Calculated properties

r²SCAN gives Ru5Pt(10-11) (#189) (Ru-terminated, with Ru, Ru and Pt beneath and, on the other side, Ru-terminated, with Ru and Pt beneath) a mean surface excess energy per unit area of 3.24 J/m² and a half the trace of the mean surface stress tensor (tensile positive) of 3.6 N/m.